Relaxed structures from a DFT study of O on P's site at the In core of the 90° Shockley partial in InP (F-43m)

They can include metastable forms and reference structures, such as a clean host or a free molecule. Learned potentials proposed many of the starting structures, and made any amorphous part.

The defect in the dipole's cell (In288OP287, net moment 1 μB), relaxed in r2SCAN:
576
Lattice="20.4103 -20.5032 0.021 22.9027 20.5032 -0.0398 0 0 16.707" pbc="T T T"
P 11.415 -10.655 0.024
P 21.139 -7.266 0.001
P 28.304 -7.27 -0.003
In 23.548 -6.401 -0.002
In 30.704 -6.434 0.018
In 8.935 -6.33 0.008
P 30.78 -3.871 0.004
P 37.695 -3.928 -0.002
P 8.821 -3.754 0.003
In 3.97 -2.978 0.037
P 3.661 -0.433 0.03
P 36.884 2.938 -0.005
P 22.065 2.99 -0.014
In 17.357 3.89 -0.009
In 24.485 3.867 -0.016
P 17.431 6.434 -0.001
P 24.598 6.425 -0.009
P 31.883 6.366 0.037
In 19.824 7.279 -0.009
In 27.02 7.272 -0.003
In 34.306 7.259 -0.005
P 12.642 9.776 -0.018
P 19.841 9.832 0
P 27.054 9.837 -0.007
In 15.036 10.621 0.027
In 22.237 10.696 -0.011
In 29.472 10.696 0.005
P 22.192 13.254 -0.015
P 29.438 13.266 -0.011
In 17.39 14.028 -0.006
In 24.597 14.109 -0.017
P 24.468 16.667 -0.03
In 19.641 17.495 -0.029
In 31.872 3.782 0.105
P 15.005 13.169 0.081
In 14.498 0.577 0.176
In 33.181 -3.075 0.271
P 33.933 -0.616 0.884
In 11.998 0.582 1.479
P 36.008 -0.619 1.759
P 12.748 -3.721 1.934
In 12.671 -6.301 2.032
P 30.044 -0.495 1.998
In 25.381 0.446 1.99
In 40.887 0.446 2.033
P 11.403 3.03 2.011
In 6.747 3.858 2.01
In 13.77 3.936 2.043
In 9.061 7.272 2.023
P 22.9 20.067 2.019
P 17.636 -17.509 2.09
In 20.045 -16.652 2.091
P 19.918 -14.098 2.09
P 27.087 -14.093 2.052
In 15.03 -13.266 2.1
In 22.325 -13.252 2.082
P 15.036 -10.684 2.094
P 22.29 -10.693 2.083
P 29.448 -10.69 2.071
In 31.858 -9.902 2.083
In 17.464 -9.825 2.094
In 24.687 -9.823 2.086
In 10.21 -9.746 2.113
P 31.847 -7.365 2.087
P 17.518 -7.257 2.098
P 24.722 -7.269 2.084
P 10.22 -7.151 2.095
In 19.946 -6.406 2.09
In 27.123 -6.422 2.081
P 27.227 -3.865 2.072
P 5.222 -3.828 2.126
P 20.097 -3.845 2.094
In 36.518 -3.129 2.101
In 22.523 -2.969 2.077
In 29.624 -3.036 2.087
In 15.277 -2.928 2.055
P 15.871 -0.434 2.102
P 22.936 -0.427 2.055
In 18.254 0.426 2.097
P 4.381 2.964 2.081
P 18.494 2.981 2.078
P 25.705 2.994 2.059
In 35.548 3.72 2.083
In 28.163 3.825 2.069
In 20.89 3.853 2.078
P 35.508 6.323 2.07
P 20.998 6.41 2.081
P 28.242 6.396 2.079
P 13.833 6.468 2.077
In 30.676 7.245 2.128
In 16.239 7.26 2.088
In 23.4 7.278 2.082
P 16.243 9.805 2.11
P 23.433 9.838 2.081
P 30.704 9.831 2.093
In 18.634 10.663 2.089
In 25.844 10.694 2.084
P 18.588 13.216 2.091
P 25.809 13.256 2.077
In 20.975 14.089 2.075
In 28.224 14.117 2.09
P 20.846 16.645 2.059
In 23.231 17.516 2.056
In 34.227 -6.536 2.215
In 7.639 -2.922 2.165
P 7.224 -0.385 2.198
In 4.782 0.426 2.166
P 33.036 2.884 2.242
P 34.169 -4 2.391
In 32.358 0.407 2.636
P 12.31 -0.426 3.86
In 28.831 0.427 4.036
In 37.115 0.425 3.99
In 11.637 -2.891 4.094
P 26.441 -0.438 4.129
P 39.606 -0.434 4.058
P 14.911 2.973 4.115
P 7.867 3.096 4.13
In 39.292 3.838 4.132
In 10.254 3.94 4.113
P 10.254 6.479 4.114
P 24.435 16.643 4.149
In 19.645 17.529 4.137
P 21.226 -17.522 4.186
In 23.621 -16.658 4.19
P 16.28 -14.103 4.181
P 23.508 -14.108 4.177
In 25.907 -13.267 4.161
In 18.7 -13.248 4.178
P 11.416 -10.669 4.193
P 18.679 -10.688 4.177
P 25.859 -10.713 4.167
In 28.252 -9.874 4.163
In 13.833 -9.768 4.174
In 21.093 -9.835 4.172
P 21.142 -7.275 4.172
P 28.251 -7.334 4.17
P 13.859 -7.182 4.154
In 30.664 -6.591 4.181
In 16.311 -6.366 4.181
In 23.547 -6.405 4.17
In 9.027 -6.237 4.201
P 30.644 -4.069 4.159
P 37.709 -3.899 4.202
P 16.427 -3.801 4.187
P 23.686 -3.848 4.165
P 9.062 -3.629 4.213
In 3.933 -3.003 4.199
In 18.896 -2.968 4.176
In 26.093 -2.986 4.159
P 3.537 -0.46 4.191
P 19.341 -0.434 4.225
In 1.136 0.433 4.161
In 14.705 0.404 4.193
In 21.776 0.436 4.171
P 29.357 2.949 4.18
P 22.078 2.987 4.161
P 36.856 2.973 4.154
In 17.303 3.831 4.159
In 24.499 3.855 4.152
P 17.402 6.389 4.176
P 24.612 6.418 4.162
P 31.878 6.356 4.239
In 19.799 7.249 4.17
In 34.309 7.242 4.164
In 12.651 7.289 4.165
In 27.033 7.278 4.165
P 12.641 9.826 4.17
P 19.824 9.805 4.174
P 27.078 9.848 4.166
In 15.051 10.616 4.206
In 22.219 10.675 4.17
In 29.5 10.728 4.178
P 22.171 13.232 4.165
P 29.509 13.31 4.166
In 17.395 14.05 4.185
In 24.572 14.088 4.163
In 31.856 3.772 4.326
P 15.028 13.154 4.257
In 8.361 0.583 4.355
In 32.933 -3.119 4.471
P 32.257 -0.633 5.111
In 10.834 0.585 5.65
P 30.178 -0.633 5.945
P 36.148 -0.489 6.144
In 29.588 -3.126 6.234
In 40.831 0.432 6.16
In 25.349 0.458 6.244
P 11.424 3.033 6.171
In 20.884 3.839 6.246
In 13.814 3.859 6.22
In 28.129 3.853 6.242
P 13.832 6.413 6.235
In 9.065 7.28 6.214
In 23.4 7.265 6.25
P 25.802 13.239 6.247
In 28.215 14.098 6.246
P 20.834 16.651 6.232
In 23.22 17.519 6.234
P 22.862 20.069 6.206
P 17.601 -17.518 6.268
In 20.014 -16.66 6.271
P 19.905 -14.103 6.271
P 27.085 -14.075 6.269
In 15.073 -13.223 6.272
In 22.312 -13.25 6.267
P 15.052 -10.654 6.26
P 22.28 -10.693 6.265
P 29.451 -10.68 6.255
In 31.855 -9.874 6.283
In 10.216 -9.765 6.285
In 17.48 -9.816 6.264
In 24.682 -9.839 6.254
P 17.528 -7.255 6.256
P 24.711 -7.284 6.259
P 31.848 -7.336 6.294
P 10.229 -7.176 6.285
In 27.112 -6.452 6.261
In 19.954 -6.407 6.26
In 12.67 -6.302 6.267
P 5.204 -3.851 6.271
P 20.103 -3.85 6.253
P 27.193 -3.898 6.258
P 12.739 -3.717 6.273
In 22.527 -2.977 6.255
In 36.511 -3.037 6.274
In 7.608 -2.917 6.276
In 15.246 -2.915 6.3
P 6.999 -0.427 6.32
P 22.938 -0.437 6.259
In 4.629 0.422 6.305
In 18.112 0.431 6.305
P 4.377 2.977 6.259
P 18.476 2.976 6.251
P 25.685 3.003 6.251
In 35.64 3.847 6.281
In 6.748 3.879 6.25
P 20.995 6.4 6.255
P 28.231 6.415 6.261
P 35.555 6.412 6.258
In 16.227 7.246 6.266
In 30.664 7.264 6.306
P 16.24 9.794 6.293
P 23.431 9.825 6.255
P 30.701 9.839 6.272
In 18.632 10.649 6.263
In 25.842 10.678 6.254
P 18.591 13.2 6.264
In 20.969 14.093 6.251
In 34.24 -6.522 6.36
P 15.649 -0.377 6.413
P 33.221 2.941 6.423
P 34.194 -3.981 6.472
In 33.844 0.456 6.814
P 10.558 -0.445 8.023
In 29.126 0.435 8.184
In 37.371 0.401 8.194
In 25.898 -13.213 8.344
P 25.876 -10.663 8.347
In 28.278 -9.823 8.343
P 13.891 -7.224 8.335
In 23.549 -6.401 8.348
P 16.481 -3.841 8.346
P 23.694 -3.84 8.345
In 18.928 -2.987 8.349
In 26.102 -2.96 8.339
In 11.271 -2.908 8.265
P 19.346 -0.451 8.349
P 26.634 -0.432 8.258
P 39.771 -0.446 8.304
In 21.755 0.44 8.331
P 7.929 2.981 8.322
P 22.064 2.989 8.341
P 29.392 2.978 8.309
P 14.994 3.106 8.332
In 10.285 3.903 8.263
In 17.371 3.901 8.345
In 24.485 3.863 8.339
In 39.295 3.85 8.334
P 10.252 6.446 8.294
P 24.596 6.42 8.346
In 12.654 7.254 8.32
In 19.829 7.282 8.346
P 12.649 9.793 8.335
P 27.052 9.826 8.348
In 22.235 10.692 8.344
P 22.182 13.249 8.34
P 29.441 13.244 8.342
In 17.393 14.032 8.349
In 24.585 14.101 8.334
P 24.454 16.657 8.32
In 19.64 17.499 8.328
P 21.217 -17.523 8.359
In 23.608 -16.654 8.357
P 16.283 -14.092 8.366
P 23.512 -14.099 8.355
In 18.703 -13.241 8.364
P 11.412 -10.653 8.387
P 18.677 -10.678 8.358
In 13.841 -9.796 8.356
In 21.093 -9.828 8.356
P 21.139 -7.266 8.354
P 28.305 -7.27 8.352
In 8.949 -6.366 8.377
In 16.334 -6.396 8.351
In 30.705 -6.433 8.372
P 30.782 -3.869 8.358
P 37.695 -3.924 8.353
P 8.85 -3.81 8.374
In 3.961 -2.989 8.361
P 3.539 -0.451 8.424
In 1.118 0.428 8.364
In 8.185 0.413 8.416
P 36.882 2.939 8.352
P 17.437 6.443 8.354
P 31.883 6.365 8.393
In 27.018 7.263 8.353
In 34.305 7.261 8.352
P 19.839 9.833 8.355
In 15.043 10.631 8.38
In 29.472 10.681 8.362
P 15.008 13.177 8.435
In 14.541 0.594 8.545
In 31.873 3.781 8.46
In 33.184 -3.073 8.626
P 33.936 -0.613 9.239
In 12.04 0.614 9.786
P 36.01 -0.619 10.119
P 12.746 -3.707 10.293
In 25.383 0.446 10.343
P 27.085 -14.078 10.42
P 15.037 -10.684 10.449
P 22.29 -10.692 10.442
P 29.45 -10.687 10.428
In 31.86 -9.9 10.438
In 17.465 -9.825 10.449
In 24.686 -9.82 10.434
P 31.847 -7.363 10.443
P 24.722 -7.267 10.435
In 19.947 -6.406 10.444
In 27.123 -6.422 10.435
In 12.671 -6.289 10.391
P 27.228 -3.864 10.426
P 20.099 -3.845 10.448
In 22.525 -2.969 10.43
In 29.625 -3.035 10.441
In 15.278 -2.931 10.413
P 30.046 -0.494 10.353
P 22.939 -0.427 10.411
In 40.888 0.446 10.42
P 4.387 2.973 10.415
P 11.417 3.048 10.352
P 18.497 2.981 10.434
P 25.706 2.995 10.415
In 35.547 3.721 10.44
In 28.165 3.826 10.424
In 6.751 3.877 10.39
In 20.893 3.853 10.435
In 13.781 3.951 10.393
P 35.508 6.323 10.426
P 21 6.411 10.437
P 28.243 6.397 10.436
P 13.838 6.48 10.428
In 9.063 7.276 10.379
In 16.245 7.267 10.443
In 23.402 7.28 10.437
P 23.435 9.84 10.436
In 18.637 10.667 10.445
In 25.846 10.696 10.435
P 18.59 13.219 10.447
P 25.811 13.258 10.427
In 20.976 14.092 10.432
In 28.226 14.121 10.428
P 20.847 16.648 10.415
In 23.232 17.518 10.407
P 22.903 20.07 10.441
P 17.636 -17.509 10.453
In 20.045 -16.653 10.458
P 19.918 -14.099 10.45
In 15.03 -13.266 10.455
In 22.325 -13.251 10.45
In 10.211 -9.739 10.481
P 17.519 -7.258 10.452
P 10.222 -7.142 10.479
P 5.222 -3.824 10.457
In 36.52 -3.129 10.458
In 7.636 -2.913 10.486
P 15.875 -0.439 10.482
In 4.787 0.435 10.468
In 18.256 0.425 10.465
In 30.678 7.247 10.486
P 16.246 9.811 10.464
P 30.706 9.834 10.455
In 34.228 -6.534 10.57
P 33.037 2.883 10.598
P 34.17 -3.999 10.747
P 7.226 -0.382 10.662
In 32.362 0.405 10.994
P 12.24 -0.382 12.205
In 37.109 0.426 12.35
In 11.627 -2.86 12.442
P 39.596 -0.437 12.43
In 28.832 0.427 12.391
In 10.231 3.899 12.45
P 21.251 -17.523 12.545
P 16.28 -14.103 12.536
P 23.517 -14.126 12.538
In 18.7 -13.248 12.534
In 25.898 -13.242 12.511
P 18.68 -10.687 12.531
P 25.855 -10.695 12.522
In 28.254 -9.872 12.519
In 13.835 -9.765 12.528
In 21.094 -9.834 12.528
P 21.143 -7.275 12.527
P 28.252 -7.332 12.524
P 13.862 -7.179 12.507
In 30.664 -6.589 12.536
In 16.314 -6.367 12.536
In 23.547 -6.404 12.522
P 30.644 -4.067 12.514
P 16.431 -3.804 12.542
P 23.688 -3.848 12.517
In 3.947 -2.982 12.525
In 18.9 -2.968 12.53
In 26.094 -2.985 12.512
P 26.443 -0.438 12.482
In 14.665 0.413 12.545
In 21.782 0.438 12.528
P 29.358 2.95 12.535
P 7.843 3.021 12.503
P 14.909 2.978 12.468
P 22.081 2.989 12.517
P 36.858 2.973 12.51
In 17.304 3.833 12.513
In 39.294 3.838 12.491
In 24.502 3.86 12.507
P 10.242 6.445 12.466
P 17.403 6.391 12.531
P 24.616 6.425 12.518
In 34.309 7.244 12.52
In 12.639 7.272 12.515
In 19.801 7.253 12.525
In 27.036 7.289 12.52
P 12.635 9.813 12.524
P 19.83 9.809 12.529
P 27.083 9.863 12.52
In 22.226 10.683 12.525
In 29.504 10.749 12.534
P 22.184 13.242 12.52
P 29.514 13.34 12.517
In 17.393 14.046 12.54
In 24.586 14.102 12.514
P 24.452 16.659 12.499
In 19.646 17.528 12.494
In 23.654 -16.684 12.55
P 11.419 -10.667 12.553
In 9.019 -6.183 12.573
P 37.71 -3.902 12.559
P 9.037 -3.541 12.586
P 3.668 -0.434 12.586
P 19.349 -0.434 12.587
In 1.219 0.437 12.553
P 31.879 6.358 12.595
In 15.045 10.609 12.56
P 15.026 13.149 12.612
In 31.856 3.773 12.68
In 32.933 -3.118 12.825
In 8.274 0.478 12.901
P 32.254 -0.634 13.469
In 10.845 0.576 14.081
P 30.174 -0.633 14.303
P 36.136 -0.494 14.496
In 40.848 0.435 14.512
P 11.408 3.028 14.522
P 17.615 -17.516 14.621
In 20.031 -16.661 14.624
P 19.908 -14.105 14.625
P 27.086 -14.035 14.618
In 22.317 -13.257 14.62
In 15.072 -13.222 14.625
P 15.054 -10.653 14.612
P 22.281 -10.698 14.619
P 29.455 -10.682 14.609
In 31.858 -9.876 14.638
In 10.215 -9.75 14.638
In 17.481 -9.815 14.618
In 24.677 -9.831 14.61
P 17.532 -7.255 14.61
P 24.709 -7.278 14.614
P 31.848 -7.338 14.648
P 10.226 -7.154 14.638
In 27.111 -6.451 14.615
In 19.957 -6.406 14.614
In 12.672 -6.294 14.616
P 20.106 -3.851 14.607
P 27.191 -3.898 14.612
P 5.241 -3.734 14.625
P 12.735 -3.707 14.615
In 29.586 -3.126 14.588
In 22.53 -2.977 14.608
In 36.509 -3.04 14.628
In 7.6 -2.692 14.641
P 22.944 -0.437 14.613
In 25.353 0.461 14.598
P 4.44 2.927 14.611
P 18.474 2.978 14.606
P 25.688 3.006 14.605
In 20.884 3.845 14.601
In 35.639 3.846 14.635
In 6.759 3.942 14.581
In 13.808 3.852 14.571
In 28.131 3.858 14.596
P 13.821 6.405 14.589
P 21.001 6.408 14.609
P 28.233 6.421 14.615
P 35.556 6.41 14.611
In 16.22 7.241 14.62
In 9.077 7.279 14.568
In 23.407 7.281 14.603
P 16.237 9.789 14.646
P 23.449 9.847 14.609
P 30.702 9.851 14.625
In 18.631 10.648 14.617
In 25.861 10.717 14.607
P 18.595 13.2 14.618
P 25.842 13.291 14.6
In 20.974 14.095 14.604
In 28.261 14.177 14.599
P 20.846 16.654 14.585
In 23.234 17.522 14.588
P 22.889 20.071 14.56
In 34.24 -6.525 14.714
In 15.247 -2.914 14.65
In 4.913 0.366 14.67
In 18.102 0.433 14.655
In 30.665 7.272 14.659
P 34.193 -3.984 14.826
O 7.002 -0.425 14.771
P 15.631 -0.375 14.756
P 33.22 2.942 14.777
In 33.838 0.457 15.171
P 10.506 -0.474 16.396
In 29.123 0.435 16.537
In 37.366 0.401 16.537
In 11.273 -2.935 16.618
P 39.762 -0.451 16.639
P 26.633 -0.431 16.613
In 8.089 0.336 16.608
P 7.89 2.917 16.62
In 10.258 3.855 16.625
P 10.238 6.408 16.65
P 21.242 -17.524 16.708
In 23.644 -16.682 16.701
P 16.283 -14.091 16.717
P 23.521 -14.119 16.702
In 18.702 -13.24 16.714
In 25.893 -13.202 16.702
P 18.677 -10.678 16.712
P 25.874 -10.655 16.701
In 13.843 -9.797 16.706
In 21.093 -9.827 16.708
In 28.279 -9.823 16.695
P 13.893 -7.225 16.681
In 16.335 -6.396 16.703
P 16.481 -3.841 16.696
P 23.694 -3.84 16.7
In 18.929 -2.987 16.701
In 26.102 -2.96 16.694
P 19.347 -0.451 16.692
In 1.194 0.433 16.682
In 21.756 0.441 16.679
P 29.392 2.979 16.662
P 14.975 3.088 16.685
In 39.297 3.851 16.681
In 12.64 7.233 16.678
